Compound  Symmetry  Case  Method  Remark  Result
HfI₄ on an amorphous SiO₂ surface with an Si-CH₃ density of 4.1 nm⁻²  -  associative (non-dissociative) adsorption at 0.69 nm⁻²  r2SCAN+rVV10  one small patch, and a learned potential made the glass; at best metastable, as a reacted form is lower in r2SCAN+rVV10  E_def(surface) 0.41 eV; distortion energy of the adsorbate, E_dist,ads 1.14 eV; interaction energy of the strained adsorbate and surface in the distortion/interaction analysis -2.37 eV; nonlocal dispersion contribution to the adsorption energy -0.62 eV; ΔE_ZPE on adsorption 0.01 eV; maximum adsorbate vibrational wavenumber (harmonic approximation) 192 1/cm
Ti(N(CH3)2)2Cp(NH) adsorbed on N/Ti-terminated TiN(100)  -  -  RPBE//rev-vdW-DF2  the same calculation in rev-vdW-DF2 missed its lab check; some starts fell apart, so it may be short-lived  ΔEf [Ti(s), CH₄(g), NH₃(g), H₂(g) reference] 10.14 eV
silicon  Fd-3m, #227  ordered Mg-for-Si substitution (1 per 16 Si sites), Si₁₅Mg (F-43m), uncharged cell, stretched in the [111] direction with all other strains free to relax  HSE06 on r2SCAN geometries  on a coarse k-mesh that may miss the band edges  HOMO–LUMO gap at the maximum r2SCAN stress (zero if the dopant introduces carriers) 0.00 eV
reactant complex of the gas-phase reaction Hf(CH3)2Cp2 + SiF(OH)(OSiH3)2 → Hf(OSiF(OSiH3)2)(CH3)Cp2 + CH4  -  singlet; second reactant: a molecular model of a silanol beside a fluoride; surface modeled: silica  ωB97X-D3(BJ)  -  H-C internuclear distance for the bond formed in going from reactants to products 2.11 Å; H–C Mayer BO (bond made in the reaction) 0.11